r²SCAN run on ordered Si₀.₅Ge₀.₂₅Sn₀.₂₅ (#42), -1.5% uniaxial deformation along [010] finished: E(ε) − E(0) = 1.521 meV/atom, applied uniaxial stress (σ > 0 for tension) = -1.183 GPa
PBEsol run on MgZnSSe (P3m1), -0.5% biaxial strain in the (0001) plane finished: (0001) out-of-plane strain = 0.365 %
PBEsol run on TaNb₂CN₂ (#187) finished: a-axis length = 2.962 Å, c-axis length = 8.560 Å, ρ_calc = 10.39 g/cm^3, mean distance to the closest neighbouring atom = 2.211 Å
PET-OMAD-S (machine-learned potential) run on wulfenite (PbMoO4) (I41/a) finished: bulk modulus B0 = 70 GPa [measured: bulk modulus 64 GPa (scheelite, 298 K, isothermal, K' fixed at 4, high-pressure X-ray diffraction)]